Compound; Symmetry; System; Method; Remark; Result
Mo₂Co; I4/mcm; (101)-oriented surface, 3.7 Å thick layer; DFT-PBE; -; density of states within about 0.2 eV of the Fermi energy 1.538 states/eV per atom
Pd5Cu2; C2/m; (100) surface, 16.4 Å film; DFT-PBEsol; -; density of states within about 0.2 eV of the Fermi energy 1.296 states/eV per atom
Ba2Bi3; Immm; (010) surface, 7.8 Å film; DFT-PBEsol; -; density of states within about 0.2 eV of the Fermi energy 1.016 states/eV per atom
RuNiSi₂; P4/mmm; -; DFT-PBEsol; -; "density of states within about 0.2 eV of the Fermi energy 0.341 states/eV per atom; avg. Fermi velocity vF 4.779 10⁵ m/s"
CuVOTe; P4/nmm; (100)-oriented surface, 3.6 Å thick layer; DFT-PBEsol; doubtful; "density of states within about 0.2 eV of the Fermi energy 0.381 states/eV per atom; spin polarization P close to the Fermi level 84.08 %"
Janus PtSSe; -; two-dimensional crystal, number of layers: 4; LDA (VWN); doubtful; density of states within about 0.2 eV of the Fermi energy 0.170 states/eV per atom
NbMoN₂; P3m1; (11-20)-oriented surface, 5.8 Å thick layer; DFT-PBE; -; density of states within about 0.2 eV of the Fermi energy 0.708 states/eV per atom
PtSi; -; (010) thin film, about 7 Å thick, with cobalt in place of the outermost platinum; DFT-PBEsol; -; "density of states within about 0.2 eV of the Fermi energy 0.621 states/eV per atom; spin polarization P close to the Fermi level -14.31 %; max. atomic spin moment ms 0.140 Bohr magnetons"
V₂Al₅; P4/mbm; (100)-oriented surface, 9.0 Å thick layer; DFT-PBEsol; -; density of states within about 0.2 eV of the Fermi energy 0.939 states/eV per atom
LiAg2Ge; Fm-3m; (110) surface, 6.8 Å film; DFT-PBEsol; -; density of states within about 0.2 eV of the Fermi energy 0.351 states/eV per atom
Fe₃Ge; P6₃/mmc; (0001)-oriented surface, 8.1 Å thick layer; DFT (LDA); -; "density of states within about 0.2 eV of the Fermi energy 1.249 states/eV per atom; spin polarization P close to the Fermi level 10.27 %; max. atomic spin moment ms 1.796 Bohr magnetons"
RhCoAl2; P4/mmm; (110) surface, 8.3 Å film; DFT-PBE; -; "density of states within about 0.2 eV of the Fermi energy 0.536 states/eV per atom; max. atomic spin moment ms 0.418 Bohr magnetons"
Pt₂GeSi; -; (100) thin film, ~7 Å slab cut parallel to {110} of the tetragonal parent structure, with Zr occupying the outermost Ge sites; DFT-PBE; -; density of states within about 0.2 eV of the Fermi energy 0.406 states/eV per atom
AlB2-type ScB₂; P6/mmm; (11-20)-oriented surface, 10.9 Å thick layer; DFT-PBEsol; -; density of states within about 0.2 eV of the Fermi energy 0.378 states/eV per atom
C49 HfSi₂; -; (001)-oriented surface, 9.1 Å thick layer; DFT-PBEsol; doubtful; density of states within about 0.2 eV of the Fermi energy 0.291 states/eV per atom
L12 TiZn₃; -; (111)-oriented surface, 11.1 Å thick layer; DFT (LDA); -; density of states within about 0.2 eV of the Fermi energy 0.826 states/eV per atom
NiFe; P4/nmm; (110)-oriented surface, 7.0 Å thick layer; DFT-PBE; -; "density of states within about 0.2 eV of the Fermi energy 1.093 states/eV per atom; spin polarization P close to the Fermi level -62.40 %; max. atomic spin moment ms 2.889 Bohr magnetons"
FeCoNi; P2/m; (001)-oriented surface, 18.2 Å thick layer; vdW-DF; -; "density of states within about 0.2 eV of the Fermi energy 0.879 states/eV per atom; spin polarization P close to the Fermi level -65.93 %; max. atomic spin moment ms 2.831 Bohr magnetons"
B2 NiMn; Pm-3m; (110)-oriented surface, 6.1 Å thick layer; vdW-DF2; -; "density of states within about 0.2 eV of the Fermi energy 0.703 states/eV per atom; spin polarization P close to the Fermi level -24.98 %; max. atomic spin moment ms 3.838 Bohr magnetons"
InAl2N2P; P3m1; -; AM05; -; density of states within about 0.2 eV of the Fermi energy 0.067 states/eV per atom
AgCuAl₃; P3m1; (11-20)-oriented surface, 6.3 Å thick layer; DFT (LDA); -; density of states within about 0.2 eV of the Fermi energy 0.277 states/eV per atom
Hf₂Au; I4/mmm; (110)-oriented surface, 4.5 Å thick layer; DFT-PBEsol; -; density of states within about 0.2 eV of the Fermi energy 1.587 states/eV per atom
Li5Al4; P-3m1; (11-20) surface, 4.5 Å film; PBE+D3(BJ); doubtful; density of states within about 0.2 eV of the Fermi energy 0.241 states/eV per atom
Ag; Fm-3m; (111)-oriented surface, 21.5 Å thick layer; SCC-DFTB (tight binding); -; density of states within about 0.2 eV of the Fermi energy 0.333 states/eV per atom
TaNbC₂; P-6m2; -; DFT-r2SCAN; -; "density of states within about 0.2 eV of the Fermi energy 0.753 states/eV per atom; avg. Fermi velocity vF 3.576 10⁵ m/s"
B2 CaCd; -; (110)-oriented surface, 10.7 Å thick layer; DFT-PBEsol; doubtful; density of states within about 0.2 eV of the Fermi energy 0.784 states/eV per atom
Be₂YTaSi₂; P-3m1; (11-20)-oriented surface, 7.4 Å thick layer; revPBE; -; density of states within about 0.2 eV of the Fermi energy 0.494 states/eV per atom
L21 CrCo₂Si; -; (110)-oriented surface, 7.9 Å thick layer; DFT-PBEsol; -; "density of states within about 0.2 eV of the Fermi energy 1.012 states/eV per atom; spin polarization P close to the Fermi level 60.46 %; max. atomic spin moment ms 2.563 Bohr magnetons"
Fe; -; (001) thin film, about 10 Å thick, with ruthenium in place of the outermost iron; DFT (LDA); -; "density of states within about 0.2 eV of the Fermi energy 1.096 states/eV per atom; spin polarization P close to the Fermi level 23.56 %; max. atomic spin moment ms 2.493 Bohr magnetons"
Ge6SiC; P3m1; (11-20) surface, 7.7 Å film; DFT-PBE; -; density of states within about 0.2 eV of the Fermi energy 0.173 states/eV per atom
Ti₂W₃; C2/m; (100)-oriented surface, 12.9 Å thick layer; rev-vdW-DF2; -; density of states within about 0.2 eV of the Fermi energy 1.211 states/eV per atom
HfNbO₄; P4/mmm; (101)-oriented surface, 11.6 Å thick layer; DFT-PBE; -; density of states within about 0.2 eV of the Fermi energy 0.775 states/eV per atom